Simulation summary

[r²SCAN+U] BiCrTeO6 (P-31c): energy above hull = 0.0 meV/atom, density = 6.95 g/cm³, formation energy with spin-orbit coupling = -1.581 eV/atom
[r2SCAN] Na₄B₂O₅ (C2/c): energy above hull = 0.0 meV/atom, cohesive energy = 5.07 eV/atom, density = 2.61 g/cm³
[r2SCAN] Y₂Bi₂O₇ (Cm): energy above hull = 79 meV/atom, cohesive energy = 5.29 eV/atom, density = 7.40 g/cm³, formation energy with spin-orbit coupling = -2.238 eV/atom
[r2SCAN] CuPtRhS₄ (Imma): energy above hull = 0.0 meV/atom, cohesive energy = 4.39 eV/atom, density = 6.73 g/cm³, formation energy with spin-orbit coupling = -0.555 eV/atom